Simulation summary

Q: What does CCSD(T)//ωB97X-D3(BJ) give for gaseous CoBr (name: cobalt monobromide) (remark: not checked against measurements)?
A: The adiabatic ionization energy is 8.53 eV and the vertical electron affinity is 1.44 eV.

Task: estimate the r²SCAN-D4//ωB97X-D3(BJ) result for gaseous Ru(allyl)Br (name: (allyl)bromoruthenium) (remark: not checked against measurements; a ground state's spin is unsure).
Answer: adiabatic ionization energy 7.69 eV

Q: What does B2GP-PLYP-D3(BJ)//ωB97X-D3(BJ) give for gaseous Zn(dmae) (name: (2-dimethylaminoethoxo)zinc) (remark: not checked against measurements; the ion is at best metastable)?
A: The adiabatic ionization energy is 6.53 eV.

Task: estimate the r²SCAN-D4//ωB97X-D3(BJ) result for gaseous AsHF2 (name: difluoroarsine) (remark: not checked against measurements).
Answer: adiabatic ionization energy 10.75 eV, adiabatic electron affinity 0.90 eV and anion vertical detachment energy 2.96 eV

Task: estimate the r²SCAN-D4//ωB97X-D3(BJ) result for gaseous PtS2 (name: platinum disulfide) (remark: not checked against measurements; a ground state's spin is unsure).
Answer: adiabatic ionization energy (the cation is rearranged) 9.80 eV

Q: What does r²SCAN-D4//ωB97X-D3(BJ) give for gaseous Mo(OH)3 (name: trihydroxomolybdenum) (remark: not checked against measurements; a ground state's spin is unsure)?
A: The adiabatic ionization energy is 7.37 eV.

Q: What does PBE0-D3(BJ)//ωB97X-D3(BJ) give for gaseous LaMe (name: methyllanthanum) (remark: not checked against measurements)?
A: The adiabatic ionization energy is 5.36 eV, the vertical electron affinity is 0.58 eV, the adiabatic electron affinity is 0.63 eV and the anion vertical detachment energy is 0.64 eV.

Q: What does CCSD(T)//ωB97X-D3(BJ) give for gaseous MoOF3 (name: trifluorooxomolybdenum) (remark: not checked against measurements)?
A: The adiabatic ionization energy is 9.08 eV, the vertical electron affinity is 1.37 eV, the adiabatic electron affinity is 2.33 eV and the anion vertical detachment energy is 3.04 eV.

Task: estimate the CCSD(T)//ωB97X-D3(BJ) result for gaseous CH2CN (name: cyanomethyl radical).
Answer: adiabatic ionization energy 10.24 eV and adiabatic electron affinity 1.52 eV

Task: estimate the PBE0-D3(BJ)//ωB97X-D3(BJ) result for gaseous SeMe(iPr) (name: isopropyl(methyl)selenium) (remark: not checked against measurements).
Answer: adiabatic ionization energy 7.92 eV

Q: What does ωB97M-V//ωB97X-D3(BJ) give for gaseous CoCl(PH3) (name: chloro(phosphine)cobalt) (remark: not checked against measurements)?
A: The adiabatic ionization energy is 7.69 eV.

Q: What does CCSD(T)//ωB97X-D3(BJ) give for gaseous Mn(CO)2 (name: dicarbonylmanganese) (remark: a large triples correction; spin-contaminated)?
A: The adiabatic ionization energy is 6.53 eV.

Q: What does r²SCAN-D4//ωB97X-D3(BJ) give for gaseous SiMe2Br2 (name: dibromodimethylsilane) (remark: not checked against measurements)?
A: The adiabatic ionization energy is 9.53 eV, the adiabatic electron affinity is 0.45 eV and the anion vertical detachment energy is 2.29 eV.

Q: What does r²SCAN-D4//ωB97X-D3(BJ) give for gaseous FeCpMe(CO) (name: carbonyl(cyclopentadienyl)(methyl)iron) (remark: not checked against measurements; a ground state's spin is unsure)?
A: The adiabatic ionization energy is 7.24 eV.

Task: estimate the PBE0-D3(BJ)//ωB97X-D3(BJ) result for gaseous RuOI (name: iodooxoruthenium) (remark: not checked against measurements; a ground state's spin is unsure).
Answer: adiabatic ionization energy 8.96 eV and adiabatic electron affinity 2.55 eV

Q: What does r²SCAN-D4//ωB97X-D3(BJ) give for gaseous ZrBr (name: zirconium monobromide) (remark: not checked against measurements; a ground state's spin is unsure)?
A: The adiabatic ionization energy is 6.62 eV, the vertical electron affinity is 0.90 eV and the adiabatic electron affinity is 0.94 eV.

Task: estimate the ωB97M-V//ωB97X-D3(BJ) result for gaseous CuCl(C2H4) (name: chloro(ethylene)copper) (remark: not checked against measurements; unsure, as CCSD(T) disagrees; the double hybrid and the other functionals disagree).
Answer: adiabatic ionization energy 9.44 eV

Task: estimate the B2GP-PLYP-D3(BJ)//ωB97X-D3(BJ) result for gaseous SiBr (name: bromosilylidyne radical).
Answer: adiabatic ionization energy 7.23 eV

Q: What does B2GP-PLYP-D3(BJ)//ωB97X-D3(BJ) give for gaseous RuO3F2 (name: difluorotrioxoruthenium) (remark: not checked against measurements; spin-contaminated)?
A: The adiabatic ionization energy (the cation is rearranged) is 10.17 eV and the vertical electron affinity is 4.13 eV.

Task: estimate the B2GP-PLYP-D3(BJ)//ωB97X-D3(BJ) result for gaseous HfF4(CO) (name: carbonyltetrafluorohafnium) (remark: not checked against measurements; DFT may falsely share the charge between the ion's pieces).
Answer: adiabatic ionization energy (the cation is in loosely held pieces) 12.41 eV

Task: estimate the PBE0-D3(BJ)//ωB97X-D3(BJ) result for gaseous GaH(NMe2)2 (name: bis(dimethylamido)hydridogallium) (remark: not checked against measurements).
Answer: adiabatic ionization energy 7.30 eV

Task: estimate the PBE0-D3(BJ)//ωB97X-D3(BJ) result for gaseous WO(OMe) (name: methoxooxotungsten) (remark: not checked against measurements; a ground state's spin is unsure).
Answer: adiabatic ionization energy 7.74 eV, adiabatic electron affinity 1.21 eV and anion vertical detachment energy 1.31 eV

Q: What does PBE0-D3(BJ)//ωB97X-D3(BJ) give for gaseous Zn(OtBu) (name: (tert-butoxo)zinc) (remark: not checked against measurements; the ion is at best metastable)?
A: The adiabatic ionization energy is 7.97 eV.

Q: What does PBE0-D3(BJ)//ωB97X-D3(BJ) give for gaseous MoCp(CO)2 (name: dicarbonyl(cyclopentadienyl)molybdenum) (remark: a ground state's spin is unsure)?
A: The adiabatic ionization energy is 6.92 eV.